Computed values

- Sc2RuAl3 (P63/mmc): r2SCAN imaginary part of the interband dielectric function averaged over 800–2500 nm 36.8, mean absorption cross section per unit volume of a small sphere in water at wavelengths from 700 to 1350 nm 4.1 μm² per μm³, mean absorption cross section per unit volume of a small sphere in water at wavelengths from 400 to 700 nm 15.3 μm² per μm³
- Zr3Ge2 (P4/mbm, No. 127): r2SCAN, intrinsic part, bands filled at 300 K r²SCAN intrinsic SHC for a spin current polarized along its flow direction 27 ħ/e S/cm, spin Hall conductivity σSH from the r2SCAN meta-GGA -208 ħ/e S/cm
- Au4Tl2Si (C2/m): r2SCAN shear elastic modulus 12 GPa, Young's modulus (Y) 34 GPa
- rhombohedral PbNb2O6 (R3m), (01-11) surface: r2SCAN surface energy 0.84 J/m^2